We ran GGA-PBEsol on chalcopyrite ZnGeAs<sub>2</sub> and found that its ρ<sub>calc</sub> is 5.325 g cm⁻³, its mean NN distance is 2.440 Å, its lattice parameter a is 5.661 Å, its length of lattice vector c is 11.20 Å and its mean Zn-site bond distance (CN = 4) is 2.437 Å. When it is measured, the density is 5.325 g/cm³ (chalcopyrite, 298 K, X-ray) and a = 5.672, c = 11.153 Å (chalcopyrite, 298 K). We ran r²SCAN on IrRuZnGa (space group F-43m) (-1% biaxial strain in the (110) plane) and found that its ρ<sub>calc</sub> is 13.26 g cm⁻³, its mean NN distance is 2.575 Å, its min. Ga–1NN distance is 2.574 Å, its longest center-to-vertex distance in the Ga coordination polyhedron is 2.611 Å and its out-of-plane strain normal to (110) is 0.843 %. When Cu4Mg2SiGeS8 (space group Amm2) is calculated with r²SCAN, the ρ<sub>calc</sub> is 3.628 g cm⁻³, the mean NN distance is 2.247 Å, the lattice parameter a is 7.644 Å, the lattice parameter b is 7.648 Å, the length of lattice vector c is 10.33 Å and the mean Mg-site bond distance (CN = 4) is 2.456 Å. We ran r²SCAN on ζ′-Au<sub>5</sub>Sn ((11-20) in-plane biaxial strain of -4.5%) (remark: doubtful) and found that its ρ<sub>calc</sub> is 16.43 g cm⁻³ and its longest center-to-vertex distance in the Sn coordination polyhedron is 3.351 Å. Experimentally, unstrained Au5Sn (ζ', R32) has a density of 16300 kg/m³, or 16.3 g/cm³. When Nb2 S1 Se1 Te2 (space group #156) (P3m1 configuration, 20% heteroatomic pairs) is calculated with r²SCAN+rVV10, the ρ<sub>calc</sub> is 6.314 g cm⁻³, the mean NN distance is 2.624 Å, the lattice parameter a is 3.551 Å and the length of lattice vector c is 53.18 Å. We ran r²SCAN on Hg1 Li8 (space group #139) and found that its ρ<sub>calc</sub> is 2.551 g cm⁻³, its lattice parameter a is 8.784 Å, its length of lattice vector c is 4.321 Å and its mean Hg-site bond distance (CN = 12) is 2.900 Å. When Ta3Hf2W3 (space group Immm) is calculated with r²SCAN, the ρ<sub>calc</sub> is 16.79 g cm⁻³, the mean NN distance is 2.767 Å, the lattice parameter a is 3.303 Å, the lattice parameter b is 4.669 Å, the length of lattice vector c is 18.62 Å and the mean Hf-site bond distance (CN = 14) is 3.108 Å. We ran r²SCAN on Nb2V3Mo2 (space group R-3m) and found that its ρ<sub>calc</sub> is 8.255 g cm⁻³, its mean NN distance is 2.597 Å, its lattice parameter a is 4.464 Å, its length of lattice vector c is 18.55 Å and its mean Nb-site bond distance (CN = 14) is 2.892 Å. When C<sub>28</sub>H<sub>32</sub>ZnO<sub>9</sub> (space group #5) is calculated with HSE06+D3, the ρ<sub>calc</sub> is 1.526 g cm⁻³, the mean NN distance is 1.142 Å, the lattice parameter a is 29.49 Å, the lattice parameter b is 5.773 Å, the length of lattice vector c is 7.418 Å and the ∠(a, c) of the conventional cell is 95.44 °. We ran r²SCAN on In1 Ta2 (space group #139) and found that its ρ<sub>calc</sub> is 13.80 g cm⁻³, its mean NN distance is 2.865 Å, its lattice parameter a is 3.494 Å, its length of lattice vector c is 9.401 Å and its mean In-site bond distance (CN = 10) is 2.997 Å. We ran GGA-PBEsol on Be2 Ca3 Cu2 P4 (space group #164) and found that its ρ<sub>calc</sub> is 3.423 g cm⁻³, its mean NN distance is 2.421 Å, its lattice parameter a is 3.896 Å, its length of lattice vector c is 14.36 Å and its mean Be-site bond distance (CN = 4) is 2.298 Å. We ran GGA-PBEsol on Br1 I6 K1 (space group #166) and found that its ρ<sub>calc</sub> is 3.952 g cm⁻³, its mean NN distance is 2.903 Å, its lattice parameter a is 12.16 Å, its length of lattice vector c is 8.671 Å and its mean K-site bond distance (CN = 6) is 3.482 Å. When As7 Ga5 In2 (space group #160) is calculated with r²SCAN, the ρ<sub>calc</sub> is 5.370 g cm⁻³, the mean NN distance is 2.482 Å, the lattice parameter a is 4.094 Å, the length of lattice vector c is 70.47 Å and the mean As-site bond distance (CN = 4) is 2.512 Å. When Ce2CoGe (space group P21/m) is calculated with GGA-PBEsol, the ρ<sub>calc</sub> is 8.347 g cm⁻³, the mean NN distance is 2.581 Å, the lattice parameter a is 5.911 Å, the lattice parameter b is 3.774 Å, the length of lattice vector c is 7.811 Å and the ∠(a, c) of the conventional cell is 109.9 °. When Cd1 Mg1 Pb2 S6 Sn2 (space group #5) is calculated with r²SCAN, the ρ<sub>calc</sub> is 5.749 g cm⁻³, the mean NN distance is 2.717 Å, the lattice parameter a is 7.038 Å, the lattice parameter b is 12.27 Å, the length of lattice vector c is 7.032 Å and the ∠(a, c) of the conventional cell is 111.0 °. When B1 TiC (-1% [110] uniaxial strain) is calculated with r²SCAN, the ρ<sub>calc</sub> is 4.917 g cm⁻³, the mean NN distance is 2.158 Å, the min. C–1NN distance is 2.158 Å, the longest center-to-vertex distance in the C coordination polyhedron is 2.171 Å and the average transverse strain is 0.218 %. When unstrained TiC (cubic, Fm-3m) is measured, the density is 4.9 g/cm³.